Simulation summary

* Al segregated at the Σ3 (112)[1-10] symmetric tilt grain boundary in fcc Cu, Γ = 1/0.63 atoms/nm²: PBEsol (remark: the same calculation in r2SCAN missed its lab check) segregation energy at the most stable site, relative to a substitutional site in bulk Cu (negative = favorable segregation) -0.11 eV